Q: What does r²SCAN give for RbK2AsO4 (I-42m)?
A: The cell volume per atom is 19.2 Å³ per atom.

Task: estimate the r²SCAN result for Mg$_4$RhPdGe$_2$ (P$\bar{6}$m2).
Answer: per-atom electron population of the occupied Rh(4d) states 8.7, Rh 4d-band center vs. E$_F$ (occupied states) -2.80 eV, per-atom electron population of the occupied Pd(4d) states 9.5, Pd 4d-band center vs. E$_F$ (occupied states) -4.12 eV, per-atom electron population of the occupied Ge(4s) states 1.6 and Ge 4s-band center vs. E$_F$ (occupied states) -9.17 eV

Task: estimate the r²SCAN result for V3Mo3Si2 (Pmm2).
Answer: average QTAIM charge of V 0.73 e, average QTAIM charge of Mo -0.09 e and average QTAIM charge of Si -0.95 e

Q: What does r²SCAN give for PuRuSb (P$\bar{6}$2m)?
A: The plasma frequency is 1.95 eV, the rms band velocity at the Fermi level is 1.92 ×10⁵ m/s, the ρλ is 35.0 ×10⁻¹⁶ Ω m², the minimum plasma frequency is 1.50 eV, the largest principal plasma frequency is 2.14 eV and the ρλ product along the best axis is 31.4 ×10⁻¹⁶ Ω m².